Simulation summary

At the r²SCAN level, orthorhombic Hf₂NbRh₆Zn₃ [Immm, No. 71] shows an atomic volume of 14.9 Å³ per atom.

At the PBEsol level, CdZn3W4O16 [P2] (+1% biaxial strain in the (100) plane) shows an atomic volume of 11.4 Å³ per atom.

According to HSE06, monoclinic Sc₆Sn₂SiTe₃ [C2/m, No. 12] (P = 1.5 GPa) has an atomic volume of 24.2 Å³ per atom.

At the PBEsol level, trigonal RbPtO₆Cl [P312, No. 149] ([0001] axis strained uniaxially by +1%) shows an atomic volume of 14.7 Å³ per atom.